Calculated properties

r2SCAN+rVV10 predicts that Sr3B2Se6 (space group C2/c, #15) has a hole mass (along [10−1]) of 0.71 m_e, a hole mass (along b) of 1.1 m_e and a hole mass (at 25° from [101]) of 33 m_e.
r2SCAN+U shifted to the HSE06 gap gives CsGdMnO3 (space group Cmcm, #63) a refractive index at 589 nm (along a) of 1.95, a refractive index at 589 nm (along b) of 1.87 and a refractive index at 589 nm (along c) of 1.94.